| Formula | Space group | Theory | Bulk modulus B [GPa] |
|---|---|---|---|
| orthorhombic In2S2Te | Immm | GGA-PBEsol | 40 |